Computed values

| Crystal | Case | Theory | Remark | Shortest bond from adsorbate N to surface Ti [Å] | Shortest bond from adsorbate N to surface O [Å] |
|---|---|---|---|---|---|
| atomic N adsorbed on fluorinated rutile TiO2(110), with 5.2 terminal F and 5.2 bridging F per nm² | areal density of adsorbates: 0.87 nm⁻² | r2SCAN+rVV10 | the surface is metastable, as it has a lower form | 1.95 | 1.38 |